First-principles data

SrSnO2 [Pmmn, orthorhombic] | BEEF-vdW (remark: doubtful) | conduction-band effective mass: 0.79 m₀